First-principles data

Crystal & Symmetry & System & Theory & Remark & Result \\
\hline
Si2Cl6* → SiCl2SiCl3* + Cl* on Ni/Si-terminated NiSi(111) with 1.3 iPr-amd per nm² & - & 1.54 nm² cell, iPr-amd: N,N'-diisopropylacetamidinate & r²SCAN+rVV10//rev-vdW-DF2 & the same calculation in rev-vdW-DF2 missed its lab check on clean surfaces' barriers; the clean surface's cell may differ in width & difference in gas-referenced transition-state energy between the covered and clean surfaces (covered − clean) 0.02 eV \\
H/Si(100)-(2×1) (two H per dimer, one on each atom) & - & one impact of a neutral 25 eV Xe atom, along the normal, straight-in line passing 1.92 Å from Si (z = −1.2 Å) and 0.14 Å from Si (z = −2.5 Å), z from the top, slab at 0 K, when the projectile feels its largest force & r²SCAN molecular dynamics & one trajectory, not a mean & net force on the projectile 11.5 eV/Å; instantaneous distance of the projectile from the nearest silicon atom 2.35 Å; depth of the incident particle beneath the highest host atom (negative when above) 0.22 Å; projectile kinetic energy 15.38 eV \\
atomic H adsorbed on Al-terminated γ-TiAl(110) precovered with 7.3 I per nm² & - & slab area 1.37 × 10⁻¹⁴ cm² per cell & rev-vdW-DF2 & the surface itself rearranges; the layer rearranges into a lower form than its reference; an adsorbed state may be short-lived; the search may have missed a lower arrangement of the layer; may include a further rebuilding of the surface & net Bader charge of the adsorbate -0.71 e; adsorption-induced work function shift Δφ 0.04 eV; top harmonic vibrational frequency of the adsorbed species 1244 cm-1 \\
HfSiO4 & I41/amd & N on O's site next to Ti on Hf's site, charge 0, spin 1/2, about Cs symmetry, nucleus: Si with 3 O at 1.62 to 1.63 Å and 1 N at 1.73 Å, 1.73 Å from the atom with the most spin & r²SCAN on HSE06 geometries & the isotropic part lacks core polarization & ²⁹Si Fermi contact term 34.1 MHz; ²⁹Si anisotropic hyperfine parameter b (with A∥ = a + 2b) 1.04 MHz \\
amorphous ternary oxide containing indium and zinc in a mole ratio of 2 to 1 & - & O atom (bonded to 4 In at 2.09 to 2.27 Å), undefected host, quenched structure no. 4 & LAK on r²SCAN geometries & such values missed their lab check; a learned potential made the glass & ¹⁷O quadrupolar coupling constant C_Q -2.37 MHz \\
amorphous HfO2 with a surface fluorine density of 6.7 nm⁻² & - & Cl atom (in Cl5Si2; bonded to Si, and to Hf of the surface) of reacted Si2Cl6 (split into Cl5FSi2 (with F from the slab, on Hf) and Cl (on Hf)), θ = 0.84 nm⁻² & r²SCAN ΔSCF on r²SCAN+rVV10 geometries & not checked against measurements; one small patch, and a learned potential made the glass; the surface is metastable, as it has a lower form; other products may be lower & Cl 2p3/2 binding energy shift relative to Cl bonded to Si in gas-phase Si2Cl6 0.05 eV; Cl 2p3/2 BE shift, initial-state part (reference: Cl bonded to Si in gas-phase Si2Cl6) 1.09 eV; final-state contribution to the Cl 2p3/2 core-level shift relative to Cl bonded to Si in gas-phase Si2Cl6 -1.04 eV \\
5-atom Mn nucleus on a Rh(111) substrate & - & unreacted adsorbed state & DFT-PBEsol & the same calculation in r2SCAN+rVV10 missed its lab check & total energy difference, heaped or upright configuration minus flat-lying configuration 1.44 eV \\
N on O's site in amorphous Ga-Zn oxide (Ga:Zn = 1:2) & - & - & HSE06 (relaxed in HSE06) & a learned potential made the glass; not checked against measurements, and a related check on crystals missed & standard deviation among sites of the thermodynamic charge transition level (+1/-1) 0.26 eV; standard deviation among sites of the thermodynamic charge transition level (+1/0) 0.42 eV; standard deviation among sites of the thermodynamic charge transition level (0/-1) 0.32 eV; site-to-site standard deviation of the charge transition level ε(+1/-1) relative to the VBM 0.29 eV; site-to-site standard deviation of the charge transition level ε(+1/0) relative to the VBM 0.43 eV; site-to-site standard deviation of the charge transition level ε(0/-1) relative to the VBM 0.35 eV \\
reaction Cu(hfac)(cod)* → Cu(CF3C(O)CC(CF3)O)(cod)* + H* on Al/Cu-terminated θ-CuAl2(101) & - & cod: 1,5-cyclooctadiene, hfac: hexafluoroacetylacetonate & r²SCAN+rVV10//rev-vdW-DF2 & the same calculation in rev-vdW-DF2 missed its lab check; the surface itself rearranges; the barrier may be too low, as DFT didn't follow the whole path; a much lower path may exist; it probably has a faster way to split & activation energy from the adsorbed reactant 2.22 eV; TS energy vs. gas-phase reactant -0.62 eV \\
monoclinic ZrO2 & - & defect pair of Nb replacing Zr and Si replacing Zr (Nb(Zr)–Si(Zr)), charge -1, spin 1, about C1 symmetry, nucleus: Zr with 7 O at 2.07 to 2.26 Å, 3.45 Å from the atom with the most spin & PBEsol on HSE06 geometries & - & spin density integrated over the atom's Voronoi cell 0.016 electrons \\
hydroxyl-terminated wurtzite ZnO(0001) with bridging OH at a surface density of 5.6 nm⁻² & - & surface Zn atom (bonded to 3 O, and to O of the adsorbate; 1.3 Å below the adsorbate-free surface's top heavy atom) beside the adsorbed product of the step O-ZnEt* + OH → O-Zn(OH)* + Et (earlier: ZnEt2 binds at O-H and loses Et as C2H6), θ = 0.92 nm⁻² & r²SCAN ΔSCF on r²SCAN+rVV10 geometries & its lab check passed, but had no case like this; the slab has an unscreened polarization field; the slab's own field lowers the top's lines by roughly 0.2 eV against the substrate's; its calibration, in a metal, may not carry over; the product may have lower forms & Zn 2p3/2 core ionization energy (relative to the vacuum level of the surface with no adsorbate, calibrated using one experimental peak) 1024.45 eV \\
low-cristobalite SiO2(101) (single-silanol coverage: 4.9 nm⁻²) & - & band of the antisymmetric C-H stretch of CH3 bonded to Si (6 modes per cell) at the reacting site before the step O-SiMe3* + SiH2Cl2 → O-SiH2Cl* + SiMe3Cl (earlier: SiMe3(NMe2) binds at O-H and loses NMe2 as HNMe2), computational cell 1.6 nm² in area & r²SCAN+rVV10 & such values missed their lab check in r2SCAN+rVV10 & intensity-weighted mean harmonic frequency 3094 cm-1; anharmonic wavenumber ν̃_anh (Morse approximation) 2968 cm-1; ν̃_harm with H replaced by ²H 2288 cm-1 \\